Calculated properties

Q: What does DFT (r2SCAN) give for the (100) surface of ordered ZnSe0.2Te0.8 (I-4m2, No. 119) (6.4 Å slab)?
A: The valence band maximum below the vacuum level is 5.46 eV.

Task: estimate the hybrid DFT (HSE06) result for the (010) surface of ordered Ga0.5Al0.5N (Pna21, No. 33) (6.3 Å slab) (remark: doubtful: the run may have ended in a false, metastable or unconverged electronic or spin state).
Answer: valence band maximum below the vacuum level 6.56 eV

Q: What does DFT (PBEsol) give for the (100) surface of thorium nitride chloride (ThNCl) (P4/nmm, No. 129) (12.1 Å slab)?
A: The valence band maximum below the vacuum level is 4.55 eV.

Q: What does rev-vdW-DF2 give for the (11-20) surface of silver chloride (AgCl) (R3m, No. 160) (6.3 Å slab)?
A: The valence band maximum below the vacuum level is 6.64 eV.
In experiments on AgCl (Fm-3m), the ionisation energy is 7.55 eV (UPS).

Task: estimate the DFT (PBEsol) result for the (100) surface of ordered AlP0.2Sb0.8 (I-4, No. 82) (14.2 Å slab).
Answer: valence band maximum below the vacuum level 4.72 eV

Task: estimate the DFT (r2SCAN) result for the (010) surface of Sc3MoN4 (P2/c, No. 13) (12.4 Å slab).
Answer: valence band maximum below the vacuum level 2.02 eV

Q: What does DFT (r2SCAN) give for the (100) surface of AgCuAl2Se4 (I-42m) (11.2 Å film)?
A: The valence band maximum below the vacuum level is 5.71 eV.

Q: What does r²SCAN+D4+SOC give for the (100) surface of barium copper sulfur fluoride (BaCuSF) (P4/nmm, No. 129) (8.1 Å slab)?
A: The valence band maximum below the vacuum level is 3.66 eV.

Task: estimate the DFT (r2SCAN) result for the (010) surface of strontium trisulfide (SrS3) (Aea2, No. 41) (16.1 Å slab).
Answer: valence band maximum below the vacuum level 5.13 eV

Task: estimate the HISS result for the (100) surface of Rb2CdSnTe4 (I-42m, No. 121) (13.1 Å slab).
Answer: valence band maximum below the vacuum level 6.05 eV

Task: estimate the HSE12 result for the (110) surface of HgGeSe (Pmn21, No. 31) (13.3 Å slab).
Answer: valence band maximum below the vacuum level 4.94 eV

Q: What does DFT-LDA give for the (11-20) surface of Y2ScN3 (P-3m1, No. 164) (6.7 Å slab)?
A: The valence band maximum below the vacuum level is 3.40 eV.